Calculated properties

r2SCAN gives orthorhombic MgSrBa$_{2}$ in Cmmm a density of states within about 0.4 eV of the Fermi level of 1.193 states/eV per atom.

r²SCAN+D3(BJ) predicts that monoclinic BiCaSbF$_{8}$ in Cm (remark: doubtful) has an electron effective mass of 1.60 electron masses.